Calculated properties

Task: estimate the r²SCAN result for GeZr2TiO8 (P-4m2) (on the lattice of HfZr2TiO8).
Answer: harmonic average of the effective mass of holes over crystal directions 1.858 m0

Task: estimate the revTPSS result for rhombohedral Li₂GeTeO₆ (R3) (fixed Li₂ZrTeO₆ cell).
Answer: harmonic average of the effective mass of holes over crystal directions 2.740 m0

Task: estimate the GGA-PBE result for In3GaAl2Sb6 (P-4m2) (remark: doubtful: the gap is so narrow that the bands may be inverted).
Answer: harmonic average of the effective mass of holes over crystal directions 0.047 m0

Q: What does WC give for trigonal Ga₂AlP₂As (P3m1)?
A: The harmonic average of the effective mass of holes over crystal directions is 0.202 m0.

Q: What does MS2 give for monoclinic Ba₂As₂O₅ (P2₁/c) (remark: doubtful)?
A: The harmonic average of the effective mass of holes over crystal directions is 3.268 m0.

Q: What does GGA-PBEsol give for rhombohedral ordered Zn₀.₅Cd₀.₅SnO₃ (R3)?
A: The harmonic average of the effective mass of holes over crystal directions is 2.638 m0.

Q: What does GGA-PBEsol give for rhombohedral AlBiFe₂O₆ (R3) (under uniaxial strain of -0.75% in the [0001] direction)?
A: The harmonic average of the effective mass of holes over crystal directions is 1.601 m0, the largest local spin magnetic moment μ_spin is 3.637 Bohr magnetons, the strain-induced change in total energy is 0.356 meV per atom and the σ (uniaxial, tension positive) is -1.190 GPa.

Q: What does GGA-PBE give for Mg3Zn2O5 (R-3m)?
A: The harmonic average of the effective mass of holes over crystal directions is 1.190 m0.

Q: What does GGA-PBEsol give for monoclinic SiO₂ (C2/c) ((010) plane strained biaxially by -0.8%) (remark: doubtful)?
A: The harmonic average of the effective mass of holes over crystal directions is 2.703 m0.

Task: estimate the optB88-vdW result for AgBiNF (P3m1).
Answer: harmonic average of the effective mass of holes over crystal directions 1.073 m0

Task: estimate the GGA-PBEsol result for 15R-ZnS (R3m).
Answer: harmonic average of the effective mass of holes over crystal directions 0.388 m0
In experiments on ZnS (phase not stated), the hole mass is 0.59 m_e.

Q: What does r²SCAN give for orthorhombic Ga₄Al₂P₅As (Pmm2)?
A: The harmonic average of the effective mass of holes over crystal directions is 0.259 m0.

Task: estimate the PBEsol+SOC result for orthorhombic ordered Na₀.₂₅Cs₀.₇₅H (Pmmm) (remark: doubtful).
Answer: harmonic average of the effective mass of holes over crystal directions 0.590 m0

Task: estimate the GGA-PBEsol result for a free-standing 2D crystal of ordered Sn₀.₅Ge₀.₅Se₁.₂₅S₀.₇₅ (both in-plane lattice constants changed by +1.2%).
Answer: harmonic average of the effective mass of holes over crystal directions 0.359 m0, strain-induced change in total energy 2.996 meV per atom and average in-plane stress (tensile positive) 1.077 N/m

Task: estimate the GLLB-SC result for orthorhombic LiC (Immm) ((001) plane strained biaxially by +2%) (remark: doubtful).
Answer: harmonic average of the effective mass of holes over crystal directions 2.459 m0

Q: What does TASK give for vacancy-ordered double perovskite Cs₂TiCl₆ (remark: doubtful)?
A: The harmonic average of the effective mass of holes over crystal directions is 2.269 m0.